silanol-terminated SiO$_{2}$ (α-cristobalite, (101) face) with 4.9 single ≡Si–OH sites per nm², Cl atom (in Cl2HOZr; bonded to Zr; one of 2 alike) of the adsorbed product of the step O-ZrCl3* + H2O → O-ZrCl2(OH)* + HCl (earlier: ZrCl4 binds at O-H and loses Cl as HCl), 0.61 nm⁻² coverage by PBEsol ΔSCF on r2SCAN+rVV10 geometries (remark: its lab check passed, but had no case like this; the product may have lower forms) => chlorine 2p3/2 ionisation energy referred to the adsorbate-free surface's vacuum level after calibration against a single measured line 204.20 eV